Simulation summary

With r2SCAN, we obtain for InVO2(SeO3)2 (space group Pm) (remark: signs depend on the cell's orientation) a second-harmonic coefficient (d12) of -11.2 pm/V, a second-harmonic coefficient (d13) of -4.79 pm/V, a second-harmonic coefficient (d33) of -0.81 pm/V, a second-harmonic coefficient (d32) of 0.42 pm/V, a second-harmonic coefficient (d31) of -0.38 pm/V and a second-harmonic coefficient (d11) of -0.28 pm/V.
With r2SCAN, we obtain for HfLaBa2O6 (space group C2/m, No. 12) (remark: has imaginary modes; may be too low, without LO-TO splitting) a highest phonon frequency of 696 cm-1.